Calculations on tetragonal KMnSb (#129) with HSE06 hybrid DFT yield a theoretical lowest direct bandgap of 1.77 eV and a theoretical band gap in the presence of spin-orbit coupling of 1.66 eV.

With r2SCAN+rVV10, we obtain for orthorhombic RbGaBr4 (#62) an atomic volume of 35 Å³/atom.

With r2SCAN meta-GGA, we obtain for hexagonal Ba2RhTaO6 (#194) an elastic stiffness constant C11 of 264 GPa, an elastic stiffness constant C12 of 93.4 GPa, an elastic stiffness constant C13 of 105 GPa, an elastic stiffness constant C33 of 267 GPa and an elastic stiffness constant C44 of 77.1 GPa.

With r2SCAN meta-GGA, we obtain for tetragonal PdCu2Au (#139) a worst-axis resistivity scaling figure of merit ρ0 × λ of 11.5 ×10⁻¹⁶ Ω m².